Calculated properties

When an In atom (bonded to 6 O; 3.85 Å from the defect) at interstitial H (charge +1; as a hydroxyl; nearest metals Zn at 2.6 Å, Ga at 2.7 Å, In at 2.7 Å, Zn at 2.7 Å and Zn at 2.8 Å) in melt-quenched amorphous InGaZnO<sub>4</sub> (quench rate 270 K/ps) is calculated with r²SCAN (remark: not checked against measurements; a learned potential made the glass; without the cell's charged background, about 0.2 eV higher per unit of positive charge; with the core hole its sign may differ), the initial-state In 1s core-level binding energy shift relative to the In average in the defect-free film is 0.10 eV and the initial-state ΔBE(In 1s) vs. the same atom without the defect is 0.04 eV.